dried amorphous SiO2 surface exposing strained Si sites (free OH density 1.4 nm⁻²), reaction [C4H9S]* + MoO2Cl2 → Cl* + [C4H9S]MoO2Cl at a full inhibitor layer of butanethiol (bound by BuSH → C4H9S* + H*; 0.7 per nm²), 1.45 nm² cell | r2SCAN+rVV10 (remark: one patch of a glass that a learned potential made; the slab has a lower form) | Bader charge of the reacting Si atom at the transition state 3.21 e | Bader charge of the reacting S atom at the transition state -0.50 e | Bader charge of the reacting Mo atom at the transition state 2.38 e | Bader charge of the reacting Cl atom at the transition state -0.72 e